otherwise clean GaN(10-10), reaction NH3(g) + H* → NH2* + H2(g) (exchange with a surface group; the molecule's H atom bonds to the surface group's H atom, and the rest of the molecule stays on the surface) at a surface Ga atom, 1.32 nm² cell | transition-state theory on r²SCAN+rVV10 (remark: not checked against measurements) | lg(r/s⁻¹) per free surface site, gas → TS, 1 Torr, 700 °C: 2.6 | lg(r/s⁻¹) per free surface site, gas → TS, 1 Torr, 900 °C: 2.8 | lg(r/s⁻¹) per free surface site, gas → TS, 1 Torr, 1100 °C: 3.0 | log10 k_ads→TS (k in s⁻¹) at 700 °C: 5.0 | log10 k_ads→TS (k in s⁻¹) at 900 °C: 6.7 | log10 k_ads→TS (k in s⁻¹) at 1100 °C: 7.8
amorphous In-Ga-Zn-O (In:Ga:Zn = 1:3:2), H atom (of a hydroxyl; nearest O at 0.969 and 2.18 Å; its O has Zn at 1.99 Å (which has 5 O), Zn at 2.01 Å (4 O)) at interstitial H (charge -1; as a hydroxyl; nearest metals Zn at 2.4 Å, Zn at 2.5 Å, Zn at 2.8 Å, In at 2.9 Å and Ga at 2.9 Å) | HSE06 on r²SCAN geometries (remark: such values missed their lab check, which had only other elements; a learned potential made the glass; metals trap two of the electrons, and in HSE06 such forms are almost never as stable as charge +1) | nuclear quadrupole coupling constant C_Q of ²H: 0.296 MHz | EFG asymmetry parameter η: 0.01
the reaction NH3* → NH2* + H* on Co/Si-terminated CoSi2(110) | RPBE//rev-vdW-DF2 | activation barrier relative to the adsorbed reactant: 1.20 eV | saddle-point energy with respect to the gaseous reactant: 0.55 eV
fluorinated bixbyite In2O3(111), with 3.4 bridging F per nm², etch step *InF + *O + HF(g) + H2O(g) → *InF-F + *O-H + H2O(g) (HF splitting its H-F bond over InF and O, with H2O as the proton's relay), at a site with one In that starts bonded to O at 2.15, O at 2.16, O at 2.20, O at 2.25, O at 2.27 and F at 2.28 Å, 1.78 nm² cell | HSE06-D3(BJ)//r²SCAN+rVV10 | theoretical band gap of the thin slab before the reaction step, including surface states: 2.70 eV | HOMO level of the slab before the etch step (E_vac = 0): -7.98 eV | vacuum-referenced lowest unoccupied eigenvalue of the slab prior to the step: -5.27 eV
Ta in Im-3m, no. 229, boron atoms inserted at random interstitial positions, 12.0 defects per 100 lattice sites | PBEsol | typical B–B NN distance: 3.65 Å | typical distance d(B–Ta) to the closest Ta atom: 2.11 Å | typical Ta–Ta NN distance: 2.75 Å
gas-phase reaction Rh(acac)(C2H4)2 → Rh(C2H4)2 + acac, acac: acetylacetonato | PBE0-D3(BJ) | Rh-O internuclear distance to the outgoing ligand in the undissociated reactant: 2.037 Å | total Wiberg-Mayer bond order to the leaving ligand: 0.69 | Bader fragment charge of the leaving ligand before dissociation: -0.61 e | bond snapping energy (electronic, unrelaxed fragments): 485 kJ mol⁻¹
C40 TaSi2(0001)/C40 TaSi2(0001) interface with 6.7 × 10¹⁴ F atoms/cm², sequence from the lowest layer up, close-packed atomic rows parallel to each other | r²SCAN (remark: an idealized interface) | net Bader charge per unit area of the F: -6.0 e/nm²
gaseous Sn(OAc), name: (acetato)tin | binary-encounter-Bethe (BEB) theory on Hartree-Fock orbitals with an ωB97M-V threshold (remark: not checked against measurements) | total ionization cross section at an incident electron energy of 50 eV: 10.3 Å² | total ionization cross section at an incident electron energy of 70 eV: 10.8 Å² | total ionization cross section at an incident electron energy of 100 eV: 10.5 Å² | total ionization cross section at an incident electron energy of 200 eV: 8.39 Å² | total ionization cross section at an incident electron energy of 500 eV: 4.98 Å² | total ionization cross section at an incident electron energy of 1000 eV: 3.03 Å²
VCoB3 in Cmcm, no. 63, r²SCAN geometry, c < a < b setting | PBEsol + Boltzmann transport with a constant relaxation time (remark: the same calculation in r2SCAN missed its lab check on Hall coefficients for a constant mean free path; the mean Hall coefficient's sign depends on the scattering that is assumed; so anisotropic that a polycrystal's value can lie far from the mean) | normal Hall coefficient at 295 K (low field along a, negative for n-type conduction): -0.975 ×10⁻¹⁰ m³/C | weak-field ordinary Hall coefficient at 295 K with the magnetic field along the b axis: -1.15 ×10⁻¹⁰ m³/C | low-field ordinary Hall coefficient R_H at 295 K for B ∥ c: 2.97 ×10⁻¹⁰ m³/C | directional mean of the ordinary Hall coefficient for ω_cτ ≪ 1 at 295 K (R_H < 0 for electrons): 0.282 ×10⁻¹⁰ m³/C
silanol-terminated SiO2 (α-cristobalite, (101) face) with 4.9 single ≡Si–OH sites per nm², N atom (in C11H24N3Zr; bonded to 2 C and Zr; accepting an H bond from O; one of 2 alike) of reacted ZrCp(NMe2)3 (turned into C11H24N3Zr (with H from the slab, on O)), adsorbate coverage of 0.61 per nm² | HSE06 ΔSCF on r²SCAN+rVV10 geometries (remark: not checked against measurements; other products may be lower) | N 1s CLS w.r.t. N coordinated to 2 C and 1 Zr in the free CpZr(NMe2)3 molecule: 0.20 eV
OH adsorbed on the Ni(111) surface | RPBE//rev-vdW-DF2 (remark: the same calculation in rev-vdW-DF2 missed its lab check) | formation energy referenced to gas-phase H2O and H2: 0.16 eV
amorphous In-Zn oxide (In:Zn = 1:3), O atom (bonded to 4 Zn; 3.61 Å from the defect) at interstitial H (charge -1; as a hydroxyl; nearest metals Zn at 2.2 Å, Zn at 2.3 Å, Zn at 2.4 Å, Zn at 2.6 Å and In at 2.8 Å) | LAK on r²SCAN geometries (remark: such values missed their lab check; a learned potential made the glass; it may ionize in a larger cell; metals trap two of the electrons, and in HSE06 such forms are almost never as stable as charge +1) | ¹⁷O C_Q: 1.98 MHz
K on free-standing 1L h-BN with an H-passivated single-ring hexavacancy, one H on each of its 6 edge atoms | rev-vdW-DF2 on r²SCAN+rVV10 geometries (remark: not checked against measurements) | through-sheet diffusion barrier from where the atom lands: 1.70 eV
α-Al2O3 in R-3c, no. 167, antimony incorporated on the aluminum sublattice (SbAl), defect charge -2, Sb relaxes away from the ideal site | HSE06 | on-site spring constant k_min of antimony in the most compliant direction: 16.9 eV/Å² | Sb self-force constant in the principal direction of intermediate stiffness: 27.6 eV/Å² | on-site force constant of Sb along the stiffest direction: 27.6 eV/Å²
bare Ru(0001), iodoethane adsorbed, 1.01 nm² cell | transition-state theory on r²SCAN+rVV10 | E_a(molecular desorption, 250 °C) in the Arrhenius rate law: 1.54 eV | log10 of the desorption prefactor of the molecularly adsorbed species in s⁻¹ at 250 °C: 16.3 | decadic logarithm of the molecular desorption rate constant in s⁻¹ at 150 °C: -2.1 | decadic logarithm of the molecular desorption rate constant in s⁻¹ at 250 °C: 1.5 | decadic logarithm of the molecular desorption rate constant in s⁻¹ at 350 °C: 3.8 | decadic logarithm of the molecular desorption rate constant in s⁻¹ at 450 °C: 5.5
hydroxylated (110) face of rutile SnO2 with 4.7 terminal OH and 4.7 bridging OH per nm², reaction (O)2Sn(NMe2)2* + H2O → (O)2Sn(NMe2)(OH)* + HNMe2 (co-reactant's ligand exchange; following O-H* + Sn(NMe2)4 → O-Sn(NMe2)3* + HNMe2 and then O-H* + O-Sn(NMe2)3* → (O)2Sn(NMe2)2* + HNMe2; the grafted Sn is bonded to two O of the surface), cell cross-section 1.29 nm² parallel to the surface | RPBE//r²SCAN+rVV10 (remark: not checked against measurements; sensitive to the slab's thickness; the starting fragment isn't quite the equation's) | pre-reaction adsorption energy, negative when bound: -0.22 eV | reaction energy from separated reactants to separated products: -0.52 eV | energy of the separated products relative to the separated reactants, at the best site found: -0.54 eV | energy of reaction from isolated reactants to adsorbed products, before any product desorbs: -0.45 eV | ΔE_des of the gaseous product: -0.07 eV